| crystal | symmetry | functional | result |
|---|---|---|---|
| Mg6PtGa | I4/mmm | DFT-r2SCAN | reflectance at a wavelength of 450 nm 77 %; reflectance at a wavelength of 550 nm 82 %; reflectance at a wavelength of 633 nm 82 %; reflectance at a wavelength of 650 nm 81 % |
| Rh2PtCu | No. 160 | DFT-r2SCAN | unscreened Drude plasma frequency ħω_p 6.76 eV; minimum unscreened plasma energy over polarizations 5.20 eV; plasmonic FOM (−Re ε/Im ε) at 633 nm 0.95; total solar absorptance of an opaque surface 20 %; visible light transmission (VLT) through a 10 nm film 15 %; width of the energy range where the principal components of Re ε differ in sign 0.00 eV |
| MgTi3N | Cmcm | DFT-r2SCAN | worst-axis resistivity scaling figure of merit ρ0 × λ 33.1 ×10⁻¹⁶ Ω m² |
| LaIrSb2 | No. 65 | r2SCAN+rVV10 | reflectance at a wavelength of 450 nm 45 %; reflectance at a wavelength of 550 nm 46 %; reflectance at a wavelength of 633 nm 49 %; reflectance at a wavelength of 650 nm 49 % |
| calcium metagermanate | No. 88 | DFT-HSE06 | calculated direct gap Eg^dir 4.65 eV; calculated band gap including spin-orbit coupling 4.58 eV |
| Y3RuSi2 | No. 62 | DFT-r2SCAN | principal component of the electric field gradient at the ruthenium site 13.4 ×10²¹ V/m²; Ru-site field-gradient asymmetry parameter 0.08; abs(CQ) for Ru 149 MHz; highest nuclear quadrupole resonance frequency of ruthenium 44.7 MHz |
| NaZnRhF6 | No. 163 | DFT-r2SCAN | effective mass of electrons 24.00 m_e |
| Sc6AsTe3Se2 | C2/m | DFT-r2SCAN | ε1 at 633 nm 0.81; imaginary part of the dielectric function at 633 nm 5.7 |
| Cu2FeSiSe4 | No. 121 | DFT-r2SCAN | Weiss temperature -81 K |
| BaPdThTe3 | No. 63 | r2SCAN+rVV10 | average Bader volume of Ba 27.9 Å³; average Bader volume of Pd 23.1 Å³; average Bader volume of Th 23.2 Å³; average Bader volume of Te 38.8 Å³ |
| ZrCoB4 | No. 55 | DFT-r2SCAN | number of electrons in occupied 4d states per Zr atom 2.9; EF-referenced center of mass of the occupied Zr 4d partial DOS -4.35 eV; number of electrons in occupied 3d states per Co atom 7.8; EF-referenced center of mass of the occupied Co 3d partial DOS -2.62 eV; number of electrons in occupied 2p states per B atom 2.6; EF-referenced center of mass of the occupied B 2p partial DOS -5.56 eV |
| SrZnS2 | No. 62 | DFT-r2SCAN | bulk modulus B 45 GPa |